Calculated properties

* hexagonal La2O3 [P-3m1], Ge–Ge complex (GeLa–GeLa), charge -1, spin 1/2, about C1 symmetry, nucleus: O with 1 Ge at 1.82 Å and 3 La at 2.55 to 2.63 Å, 1.82 Å from the atom with the most spin: DD-PBE0 on HSE06 geometries (remark: this charge is never the stable one) isotropic ¹⁷O hyperfine coupling a -44.9 MHz, axial ¹⁷O hyperfine coupling b (A∥ = a + 2b) -15.4 MHz, quadrupole coupling eQVzz/h of ¹⁷O -4.92 MHz, net spin on the atom (in its Voronoi cell) 0.093 electrons
* hydroxylated α-cristobalite SiO2(101) (single silanols, 4.9 OH/nm²), reaction O-AlEt2* + OH → O-AlEt(CH2CH2)* + H2O (hydrogen abstraction by a radical; following O-H* + AlEt3 → O-AlEt2* + C2H6; the grafted Al is bonded to one O and one OH of the surface), calculated in a cell of 1.63 square nanometers: rev-vdW-DF2//r²SCAN+rVV10 (remark: not checked against measurements; no saddle was found) overall barrier (largest rise from any state to a later one, desorption included) 0.47 eV
* thermal ALD of MoSi2 on Si-terminated hexagonal MoSi2(10-11) from MoH2Cp2, then SiH4, then H2, doses: 10 Pa for 2 s then 100 Pa for 10 s then 100 Pa for 10 s, with 5 s purges: a mean-field microkinetic model on r²SCAN+rVV10//rev-vdW-DF2 (worse than guessing on published processes) (remark: this model missed its lab check; growth from the precursor alone may be false; the model has no sink for the precursor's carbon, so any that stays limits growth; no growth of MoSi2, with solid SiC favoured; that may be false, as this functional puts deposition too far uphill; not yet steady) net Mo growth per cycle (400 °C) 0.013 atoms/nm², net Si growth per cycle (400 °C) 0.025 atoms/nm²
* 4H-SiC [P63mc], vanadium (V, which isn't a vacancy) on Si's site next to interstitial H, 4H polytype, charge +1, spin 1/2, on the quasi-cubic site of Si, about C1 symmetry, nucleus: C with 3 Si at 1.87 to 1.88 Å and 1 V at 1.92 Å, 1.92 Å from the atom with the most spin: r²SCAN on HSE06 geometries net spin on the atom (in its Voronoi cell) -0.007 electrons
* borosilicate glass (Si30B8O72 model, Si:B = 15:4), one N2 molecule, at one cell's bottleneck, in a ring of 7 Si, 3 B and 10 O atoms, centred 2.42 Å from the nearest atom of the undisturbed glass, closest contact N to B 2.66 Å: r²SCAN on r²SCAN+rVV10 geometries (remark: not checked against measurements; the glass is a bond-switching model) barrier to permeation (highest point of the easiest path through the glass, relative to the free gas) 0.57 eV, barrier to diffusion (highest point of the easiest path through the glass, relative to the lowest site) 0.68 eV
* unmodified copper (100), ordered monolayer of the carboxylic acid C12H22O2 (R-COOH → RCOO* + ½ H2, R = undec-10-enyl), coverage 5.26 molecules nm⁻², 2 per surface cell: optB88-vdW on rev-vdW-DF2 geometries (remark: not checked against measurements) reaction energy per molecule (from the uncoated surface and the gas, negative if favourable) -2.26 eV
* a regular Ga-O bond near the interface of Al2SiO5 on GaN(0001), 0.1 Å into the amorphous Al2SiO5 from interface 1, the Ga face, (0001), of GaN against Al2SiO5, total charge 0, reaction: Ga-O + H2 → Ga-H + H-O: RPBE + transition-state theory with a kT/h prefactor (remark: one path at one site in one model; not checked against measurements) log10 of the zero-point-corrected forward rate per second (at 125 °C) -3.1, log10 of the zero-point-corrected forward rate per second (at 400 °C) 3.6
* reaction Al(C2H5)(Cp)* → Al(C2H5)* + (Cp)* on Al/Cu-terminated θ-CuAl2(101): RPBE//rev-vdW-DF2 activation barrier from the adsorbed reactant 0.14 eV
* amorphous In-Ga-Zn oxide (In:Ga:Zn = 3:2:1), O atom (neighbours Ga at 1.80 Å (which has 4 O), In at 2.04 Å (5 O), In at 2.13 Å (4 O); 2.54 Å from the defect) at interstitial H (charge -1; as H on metal; nearest metals Zn at 1.8 Å, In at 1.9 Å, Ga at 2.6 Å, Ga at 3.0 Å and In at 3.0 Å): LAK on r²SCAN geometries (remark: such values missed their lab check; a learned potential made the glass; usually not the lowest form at this charge) quadrupole coupling C_Q of ¹⁷O 4.32 MHz, field-gradient asymmetry η 0.41
* amorphous In-Ga-Zn oxide (In:Ga:Zn = 2:3:1), nearest metal to an H on metal at an O vacancy holding one H (charge +1): HSE06 ΔSCF on r²SCAN geometries (remark: not checked against measurements; a learned potential made the glass; without the cell's charged background, about 0.2 eV higher per unit of positive charge; some sites include a lasting rearrangement of the glass) core-level Ga 2p binding-energy shift (relative to its element's mean in the defect-free film, mean over 20 sites where that is Ga) 0.12 eV, core-level Ga 2p binding-energy shift (relative to its element's mean in the defect-free film, lowest of 20 sites where that is Ga) -0.60 eV, core-level Ga 2p binding-energy shift (relative to its element's mean in the defect-free film, highest of 20 sites where that is Ga) 0.68 eV, core-level Ga 2p binding-energy shift (relative to its element's mean in the defect-free film, mean over the 13 sites where it's bonded to 3 O and 1 H) 0.14 eV, core-level Ga 2p binding-energy shift (relative to its element's mean in the defect-free film, mean over the 7 sites where it's bonded to 4 O and 1 H) 0.09 eV
* Y2Si2O7 glass, one H2 molecule, at one cell's bottleneck, in a ring of 3 Y and 3 O atoms, centred 1.86 Å from the nearest atom of the undisturbed glass, closest contact H to O 1.86 Å: rev-vdW-DF2 on r²SCAN+rVV10 geometries (remark: not checked against measurements; a learned potential made the glass; bonds of the glass change; a lower path may be missing) barrier to permeation (highest point of the easiest path through the glass, relative to the free gas) 1.52 eV, barrier to diffusion (highest point of the easiest path through the glass, relative to the lowest site) 1.56 eV
* zinc-blende GaP [F-43m], vacancy of P, net spin 1 μB at charge -2 and 0 μB at charge -3: DD-r²SCAN (remark: one charge is never the lowest (negative U); the same atoms are lower as another defect) mass-weighted displacement ΔQ between the charge states (-2/-3) 4.93 amu^½ Å, largest displacement of an atom between the charge states (-2/-3) 0.30 Å
* vacancy-compensated Be-doped Pca2₁ HfO2, Be on 3.12% of cation sites and vacancies on 1.56% of O sites, Hf31BeO63 SQS supercell, one configuration, matched to the polar phase's (111) plane at -2% biaxial strain, own lowest-energy orientation: HSE06 on r²SCAN+rVV10 geometries (remark: not checked against measurements) calculated band gap (counting any defect levels) 5.33 eV
* amorphous ternary oxide containing indium and gallium in a mole ratio of 2 to 1, O atom (bonded to 2 In and 1 Ga at 1.90 to 2.22 Å), pristine structure from quench run 8: r2SCAN (remark: such values missed their lab check; a learned potential made the glass) quadrupole coupling C_Q of ¹⁷O 2.77 MHz, field-gradient asymmetry η 0.40
* cubic ScAl [Pm-3m], V in solid solution, element-rich limits at μ_i = μ_i(pure element) or where a vacancy formation energy reaches zero, other compounds neglected: r2SCAN (remark: this method missed its lab check; this route is in doubt) equilibrium activation energy of diffusion by Sc vacancies, from its most stable site (Sc-rich) 4.48 eV, equilibrium activation energy of diffusion by Al vacancies, from its most stable site (Sc-rich) 3.43 eV, equilibrium activation energy of diffusion by Sc vacancies, from its most stable site (Al-rich) 1.64 eV, equilibrium activation energy of diffusion by Al vacancies, from its most stable site (Al-rich) 4.54 eV
* 2H-AlN, Ti–S complex (TiAl–SN), charge 0, spin 1, about C3v symmetry, nucleus: S with 3 Al at 2.20 Å and 1 Ti at 2.35 Å, part of the defect, 2.35 Å from the atom with the most spin: PBEsol on HSE06 geometries quadrupole coupling eQVzz/h of ³³S 1.93 MHz, net spin on the atom (in its Voronoi cell) 0.090 electrons
* bilayer of α-In2Se3-type Al2Te3 (fourfold side up) on α-In2Se3-type Al2Te3 (fourfold side down) sliding from AbBcA BcAaB to AbBcA CaBbC stacking, registry given bottom first, anions in caps: optB86b-vdW (remark: not checked against measurements; sensitive to the choice of valence shells; a change to the β form may be easier than sliding) sliding barrier (out of AbBcA BcAaB stacking) 30.77 meV per unit cell, sliding barrier per area (out of AbBcA BcAaB stacking) 2.124 meV/Å², sliding barrier (out of AbBcA CaBbC stacking) 13.68 meV per unit cell
* vacancy-compensated Sr-doped Pca2₁ Hf0.5Zr0.5O2, Sr on 3.12% of cation sites and vacancies on 1.56% of O sites, film orientation (001), biaxial strain -3%, one Zr16Hf15SrO63 SQS, switching path: uniform, via tetragonal: r²SCAN+rVV10 (remark: not checked against measurements) switching barrier 59.3 meV per formula unit, energy of the reversed state relative to the start, with the dopants left in place 39.7 meV per formula unit, spontaneous polarization (half the charge switched along c) 56.1 μC/cm²
* clean (2×2)-reconstructed GaN(0001) with gallium adatoms, reaction B(C2H5)3(g) → B(C2H5)2* + C2H5* (dissociative adsorption; B(C2H5)2 goes to the Ga adatom and C2H5 to the Ga rest atom) at an adatom and the nearest rest atom (bare Ga and bare Ga), cell cross-section 1.05 nm² parallel to the surface: transition-state theory on ωB97M-V//r²SCAN+rVV10 (remark: r2SCAN+rVV10 missed its lab check on barriers) log10 of the rate constant of crossing the barrier in s⁻¹ (from the adsorbed state, 700 °C) 9.3, log10 of the rate constant of crossing the barrier in s⁻¹ (from the adsorbed state, 900 °C) 10.0, log10 of the rate constant of crossing the barrier in s⁻¹ (from the adsorbed state, 1100 °C) 10.5
* TiSi2 [P6222], C40 structure, in tension along [2-1-10], other stresses relaxed: r2SCAN (remark: this method missed its lab check) ideal tensile strength (first peak of the true stress) 24.6 GPa, ratio of the ideal strength to the Young's modulus 0.076
* zinc-blende GaAs [F-43m], Se–O complex (SeAs–OAs), charge +1, spin 1/2, about Cs symmetry, nucleus: Ga with 2 As at 2.46 Å and 1 Se at 2.58 Å, with the most spin: r²SCAN on HSE06 geometries (remark: this charge is never the stable one; the isotropic part lacks core polarization; in a test radical the isotropic part was over 25% off the all-electron value) isotropic ⁶⁹Ga hyperfine coupling a 2368 MHz, axial ⁶⁹Ga hyperfine coupling b (A∥ = a + 2b) 75.7 MHz
* amorphous In-Zn oxide (In:Zn = 5:1), O atom (bonded to 2 In and 1 Zn; 2.81 Å from the defect) at an O vacancy holding one H (charge +1; as H on metal; the missing O was bonded to 2 In and 1 Zn; nearest metals Zn at 1.9 Å, In at 2.2 Å, In at 2.5 Å, Zn at 3.2 Å and In at 3.2 Å): HSE06 on r²SCAN geometries (remark: such values missed their lab check; a learned potential made the glass) quadrupole coupling C_Q of ¹⁷O -4.12 MHz
* the reaction 2 Ni(dmap)2(g) + SiH2I2(g) → Ni2Si(s) + 2 Hdmap(g) + 2 CH3N(CH3)CH2C(CH3)O(g) + H2(g) + I2(g), Hdmap: 1-dimethylamino-2-propanol, dmap: 1-dimethylamino-2-propoxide: RPBE//rev-vdW-DF2 (remark: this method missed its lab check, putting depositions too far uphill) electronic reaction energy -1.40 eV, reaction free energy with each gas at 1 bar (200 °C) -4.43 eV, reaction free energy with each gas at 1 bar (300 °C) -5.02 eV, reaction free energy with each gas at 1 bar (400 °C) -5.60 eV
* zinc-blende GeSi, W atom occupying a Si lattice site (WSi), ordered model, q = -1, S = 1/2, without phonon-carrier scattering: r²SCAN + T-matrix and Boltzmann transport (remark: this method missed its lab check on dopants that give free carriers; leaves out scattering by the defect's spin or reorientation; the real, disordered material conducts heat much less well; the force constants are rough; sensitive to a small gap between the defect's levels) threshold defect concentration (lowering the lattice thermal conductivity at 300 K by 10%) 8.1e+17 cm⁻³, threshold defect concentration (lowering the lattice thermal conductivity at 300 K by 50%) 1.9e+19 cm⁻³
* product complex of the gas-phase protolysis Rh(EtCp)(chd) + PH3 → Rh(PH2)(chd) + EtCpH, singlet; EtCpH: 1-ethylcyclopentadiene, chd: 1,3-cyclohexadiene: PBE0-D3(BJ)//ωB97X-D3(BJ) (remark: not checked against measurements) enthalpy at 298 K relative to the separated reactants 28.8 kJ/mol
* activated complex in the gas-phase protolytic reaction between SiBr4 and CH3CH2OH that yields SiBr3OCH2CH3 and HBr, on the S = 0 spin surface: ωB97X-D3(BJ) Si-Br distance (breaking bond) 2.80 Å, Si-Br Mayer bond order (breaking bond) 0.48, H-O distance (breaking bond) 1.07 Å, H-O Mayer bond order (breaking bond) 0.62, Si-O distance (forming bond) 1.75 Å, Si-O Mayer bond order (forming bond) 0.89
* NH3-assisted hydrolysis of the Si–N bond in the silicon nitride cluster model Si(OH)2F-NHSiH3 in aqueous solution, 1 M etchant, 3 more waters treated explicitly, associative channel: ωB97M-V/C-PCM//B3LYP-D4 (remark: this method missed its lab check) Gibbs energy of the reactant complex relative to the separated reactants (25 °C) 13.3 kJ/mol, Gibbs energy of the first transition state relative to the separated reactants (Si-O forms and H transfer, 25 °C) 38.4 kJ/mol, Gibbs energy of the first intermediate relative to the separated reactants (adduct, 25 °C) 16.1 kJ/mol, Gibbs energy of the second transition state relative to the separated reactants (H transfer, 25 °C) 34.8 kJ/mol, Gibbs energy of the second intermediate relative to the separated reactants (adduct, 25 °C) 12.8 kJ/mol, Gibbs energy of the third transition state relative to the separated reactants (Si-N breaks, 25 °C) 14.0 kJ/mol
* Ir(CH2CHCH) adsorbed on Si-terminated IrSi(011) (axes b < a < c) precovered with 15.3 Si per nm², 1.57 nm² of surface per periodic cell: rev-vdW-DF2 (remark: this method missed its lab check on clean surfaces; the surface itself rearranges; the layer is metastable; it binds differently on the clean surface) change in adsorption energy from the clean surface (positive if weaker) -1.75 eV
* tetragonal Al2SbAs [P-4m2], Sn atom occupying a Sb lattice site (SnSb), alloy with ordered site occupancies: HSE06 distance from the Sn atom to its nearest neighbour, Al (charge +1) 2.62 Å, displacement of the Sn atom from the lattice site (charge +1) 0.22 Å, distance from the Sn atom to its nearest neighbour, Al (charge 0) 2.60 Å, displacement of the Sn atom from the lattice site (charge 0) 0.10 Å
* shorted capacitor of wurtzite Al0.67Sc0.33N (0001) on Pt(111) and under Zr-ended ZrN(111), 8 cation planes thick, ordered alloy with zigzag chains of the rarer cation, fcc Pt and rock-salt ZrN strained to fit the film, abrupt single-domain model, at the bottom electrode: r²SCAN+rVV10 (remark: this method missed its lab check; includes any change in the interface's bonding) change in the electron barrier on polarization switching (pointing away from the electrode minus toward it) -0.58 eV, effective screening length -0.024 Å
* the reaction Zr(CH3O)(MeCp)2(CH3)* → Zr(cyclo[C(CH2)CHCHCHCH])(CH3O)(MeCp)(CH3)* + H* on Si-terminated ZrSi2(021) (axes c < a < b): rev-vdW-DF2 (remark: this method missed its lab check) activation barrier from the adsorbed reactant 1.41 eV, energy of the transition state relative to the gas-phase reactant -0.01 eV
* non-crystalline In–Ga–Zn oxide with [In]:[Ga]:[Zn] = 2:1:3, Zn atom (bonded to 5 O; 3.17 Å from the defect) at two interstitial H from a split H2 (charge 0; as one H on metal and a hydroxyl; the metals nearest to either H are Zn at 1.7 Å, Zn at 1.8 Å, Zn at 2.2 Å, In at 2.6 Å and In at 2.8 Å): r2SCAN (remark: not checked against measurements; a learned potential made the glass; with the core hole its sign may differ) initial-state Zn 1s binding-energy shift (relative to its element's mean in the defect-free film) -0.84 eV, initial-state Zn 1s binding-energy shift (relative to the same atom without the defect) -0.01 eV